[r2SCAN] trigonal CaSn2Te3 (space group P-3m1, #164): formation energy from the elements = -0.78 eV/atom
[r2SCAN+rVV10] tetragonal Ni5SnS2 (space group I4/mmm, #139), in the unit cell of Ni5GeS2: density of states within about 0.2 eV of the Fermi energy = 0.546 states/eV per atom
[r2SCAN] orthorhombic HfZr2Pt4Ge4 (space group Immm, #71), external pressure of 6 GPa: maximum first-shell Zr–neighbour separation r_max = 3.221 Å, dilatation ΔV/V = -3.041 %
[HSE06] tetragonal Al4CN2S (space group I-42m, #121): B0 = 161 GPa